First-principles data

- CrW (P4/nmm): HSE12s calculated band gap 0.00 eV
- (0 1 0)-oriented GeSiSn surface (Imma), 8.4 Å film with H-terminated surfaces: r2SCAN calculated band gap 0.47 eV